DFT results

PET-OMat-S (machine-learned potential) run on ordered Mg₀.₅Cd₀.₅CoO₂ in No. 156 (remark: not the ground state) finished: volume = 13 A^3/atom
WC run on VSe in No. 194 (remark: not the ground state) finished: average DOS within approximately ±0.2 eV of the Fermi level = 0.822 states/eV per atom, mean Fermi speed = 2.564 10⁵ m/s, spin polarisation in the vicinity of the Fermi level = 52.25 %, largest atomic spin magnetic moment = 1.841 μ_B
r2SCAN meta-GGA run on RuCoNiSi6 in I4mm, at 6 GPa finished: average DOS within approximately ±0.2 eV of the Fermi level = 0.304 states/eV per atom
rev-vdW-DF2 run on NbWAsP₃ in No. 8, biaxial ε∥ = +2.4%, (001) plane finished: average DOS within approximately ±0.2 eV of the Fermi level = 0.463 states/eV per atom, E_strained − E_unstrained = 14.21 meV/atom, mean in-plane stress σ∥ (positive = tensile) = 5.352 GPa
PET-OMat-S (machine-learned potential) run on Ni₃PdGeSi₃ in No. 6 finished: K0 = 149 GPa
DFT (PBEsol) run on hexagonal-diamond Ge in No. 194, -1.5% [112̄0] uniaxial strain finished: E_strained − E_unstrained = 2.225 meV/atom, applied uniaxial stress (σ > 0 for tension) = -1.953 GPa
r2SCAN+rVV10 run on SiGe in P3m1 finished: calculated min. direct gap = 0.832 eV
PET-MAD-S 1.6 (machine-learned potential) run on GaScBN3 in P3m1 finished: ΔEf = -0.8 eV per atom
DFT (PBEsol) run on Cs2S3 in Cmc21 finished: transverse acoustic velocity vT in polycrystalline form = 1.342 km s⁻¹, θD from the mean sound velocity = 138.7 K
DFT (PBEsol) run on Si₂CrMo₂N₅ in No. 160 (remark: not the ground state) finished: ΔEf = -0.5 eV per atom
DFT (PBE) run on CsAuF2 in R-3m, on the lattice of CsAgF2 finished: average electron effective mass = 0.55 mₑ
DFT (PBEsol) run on Cu₂ZnPbS₄ in No. 31 finished: ΔEf = -0.4 eV per atom